Computed values

At the r²SCAN level, CsTa₁₄W₂Si₁₆N₄₀ (Amm2) shows a shear modulus of 47 GPa and a Young's modulus E of 119 GPa.
At the r²SCAN level, Y₂GaAlO₆ (P2₁/c) shows a shear modulus of 108 GPa and a Young's modulus E of 276 GPa.
At the r²SCAN level, Li₂₄CuZn₇P₄ (P3m1) shows a shear modulus of 28 GPa and a Young's modulus E of 69 GPa.
At the r²SCAN level, AcPtSn (P-62m) shows a shear modulus of 38 GPa and a Young's modulus E of 99 GPa.
According to r²SCAN+rVV10, Cs₅LiY₆Se₁₂ (P321) has a shear modulus of 20 GPa and a Young's modulus E of 49 GPa.
According to r²SCAN, K₃Pt₄Sn₄ (I-43m) has a shear modulus of 29 GPa and a Young's modulus E of 76 GPa.
At the r²SCAN level, ScPd7 (Fm-3m) shows a shear modulus of 55 GPa and a Young's modulus E of 148 GPa.
At the r²SCAN level, NaSr₃SnSe₃ (I-43m) shows a shear modulus of 22 GPa and a Young's modulus E of 54 GPa.
According to r²SCAN+rVV10, CaBiN (Pbcm) has a shear modulus of 23 GPa and a Young's modulus E of 58 GPa.
At the r²SCAN+rVV10 level, Ge₉As (R3m) shows a shear modulus of 50 GPa and a Young's modulus E of 119 GPa.
At the r²SCAN level, Sn₂GeSi (I-42d) shows a shear modulus of 39 GPa and a Young's modulus E of 97 GPa.
According to r²SCAN, LuPd2Sn (Fm-3m) has a shear modulus of 33 GPa and a Young's modulus E of 91 GPa.